Simulation summary

LAK on r²SCAN geometries predicts that an O atom (bonded to 3 In and 1 Zn; 2.37 Å from the defect) at interstitial H (charge +1; as a hydroxyl; nearest metals Ga at 2.4 Å, In at 2.5 Å, In at 2.7 Å, In at 2.9 Å and In at 3.0 Å) in glassy InGaZnO4 (remark: such values missed their lab check; a learned potential made the glass) has a quadrupole coupling C_Q of ¹⁷O of -1.72 MHz.